Computed values

crystal	space group	system	method	remark	result
Sc4Pd2AuGa	R-3m	-	r2SCAN meta-GGA	-	abs(C$_Q$) for Au 2.40 MHz; frequency of the uppermost Au NQR line 1.20 MHz
3R-tungsten diselenide	-	W vacancy defect	HSE06 hybrid DFT	further charges may be stable	(-2/-3) level relative to the valence band maximum 1.33 eV; (-2/-3) level's depth below the conduction band minimum 0.21 eV
orthorhombic Fe$_{14}$CoNi	Cmmm	-	r2SCAN+SOC	-	magnetic anisotropy energy density 0.046 MJ/m³; magnetic anisotropy energy (MAE) 0.0034 meV per magnetic atom
Ca2Pd2Au	Immm	197Au Mössbauer spectrum	r2SCAN meta-GGA	-	Au quadrupole splitting 3.14 mm/s; main component V$_{zz}$ of the EFG tensor at Au 26.9 ×10²¹ V/m²; asymmetry parameter η of the Au EFG tensor 0.79
cubic Sr$_2$FeRhO$_6$	Fm-3m	-	r2SCAN meta-GGA	-	paramagnetic Curie temperature θ$_p$ 1.3 K
rhombohedral lithium hexafluorotantalate (LiTaF$_6$)	R-3	Ta antisite on the Li site	r2SCAN with HSE06 band edges	-	(0/-1) level's depth below the conduction band minimum 0.53 eV
cubic Yb$_4$Mg$_4$Fe$_3$H$_{22}$	P-43m	holes	HSE06+SOC	The holes are so heavy that they may hop rather than move in bands, which the calculation assumes	Seebeck coefficient S at T = 600 K and doping concentration 1e+18 cm⁻³ 920 μV/K
monoclinic Co$_3$FeO$_8$	Cc	-	r2SCAN+U	-	O rms displacement from equilibrium along a, ⟨u_a²⟩^(1/2), at 298 K 0.069 angstrom; u$_{rms}$(O) along b at 298 K 0.069 angstrom; rms vibrational amplitude of oxygen in the c direction at 298 K 0.077 angstrom
Ba3InRh2O9	P63/mmc	-	r2SCAN shifted to the HSE06 gap	-	long-wavelength refractive index 3.46; high-frequency dielectric constant 12.9; n(589 nm) 1.57; double refraction at long wavelengths 2.097; Δn(589 nm) 2.098; direct optical absorption onset E$_{onset}$ at 1 μm⁻¹ 0.97 eV
Sr2BiV3O11	P-1	Mn on V's site, site 2i at 0.14 0.11 0.84	r2SCAN with HSE06 band edges	-	free-to-bound emission linewidth at room temperature (electron capture in charge state +1) 0.60 eV
tetragonal NbCo$_2$Cu	P4/mmm	-	r2SCAN+SOC	-	Co orbital moment for magnetization along the c axis 0.036 μB; orbital moment per Co atom (M ∥ a) 0.037 μB
orthorhombic Co$_5$Al	Cmmm	-	r2SCAN meta-GGA	-	energy of the lowest plasmon mode 13.84 eV
P63/mmc CaIn2P2(0001) on P-3m1 SrMg2Bi2(0001)	-	-	r2SCAN+rVV10 with HSE06 band edges	this method missed its lab check	valence-band edge of the film above that of the substrate -0.31 eV
tetragonal FeNiCu	P4/nmm	-	r2SCAN+SOC	-	magnetic anisotropy energy density -1.29 MJ/m³; magnetic anisotropy energy (MAE) -0.14 meV per magnetic atom
monoclinic Ni$_2$VSn	C2/m	-	r2SCAN+SOC	-	V orbital magnetic moment (spin quantization axis along b) -0.004 μB; orbital magnetic moment of vanadium with spins along [−0.31 0 1] 0.002 μB
tetragonal Ag$_2$MgO$_4$	I4$_1$/a	-	GW (G₀W₀@r2SCAN)	-	calculated lowest direct bandgap 2.09 eV; Z$_{VBM}$ 0.67; spectral weight of the quasiparticle peak at the CBM 0.71; calculated band gap with SOC 2.07 eV; calculated smallest same-k valence-to-conduction gap with SOC 2.07 eV